1. 2H-AlN, Zr(Al)-O(N), charge 0, spin 1, about Cs symmetry, nucleus: Zr with 4 N at 2.10 to 2.69 Å and 1 O at 2.21 Å, part of the defect and with the most spin: HSE (remark: hardly checked against measurements for such a metal; the ground state is unsure; much of the isotropic part may be the PAW potential's error; the isotropic part is numerically unsure by about 3 MHz; the orbital term is left out, and may be large; the isotropic part lacks core polarization) A(⁹¹Zr) principal value (smallest in magnitude) 34.4 MHz, intermediate-magnitude principal value of the ⁹¹Zr hyperfine tensor 54.9 MHz, largest-magnitude principal value of the ⁹¹Zr hyperfine tensor 56.0 MHz
2. amorphous In-Ga-O with In:Ga = 1:2, O atom (neighbours Ga at 2.03 Å (which has 5 O), In at 2.08 Å (5 O), In at 2.11 Å (6 O), Ga at 2.12 Å (6 O)), quenched structure 2, no defects, broadening of 1 eV, energy axis shifted so the ZnO peak matches experiment: LAK with a full core hole on r2SCAN geometries (remark: not checked against measurements; a learned potential made the glass) X-ray absorption cross-section σ at O K-edge peak 1 of 2 0.83 Mb, O K-edge absorption cross section at the 2nd of 2 peaks 0.86 Mb